compound	symmetry	case	method	remark	result
4H-silicon carbide	-	sulfur–titanium defect pair (S_C–Ti_Si), 4H polytype, charge +1, spin 1/2, on the quasi-cubic site of C and the quasi-cubic site of Si, about Cs symmetry, nucleus: Ti with 4 C at 1.97 to 2.40 Å, 1 S at 2.39 Å and 1 Si at 2.64 Å, part of the defect and with the most spin	HSE	not fully relaxed	site spin magnetisation (Voronoi-cell integration) 0.747 electrons; s-orbital spin population in the atom's PAW sphere 0.006 electrons; p-orbital spin population in the atom's PAW sphere 0.004 electrons; d-projected spin magnetization within the atom's PAW sphere 0.686 electrons
orthorhombic hafnium oxide	Pca2₁	tantalum–hydrogen defect pair (Ta_Hf–Hᵢ), charge -3, spin 1/2, about C1 symmetry, nucleus: O with 3 Hf at 2.10 to 2.24 Å and 1 Ta at 2.33 Å, 2.33 Å from the atom with the most spin	r²SCAN on HSE06 geometries	the electron may be partly the host's own	site spin magnetisation (Voronoi-cell integration) 0.038 electrons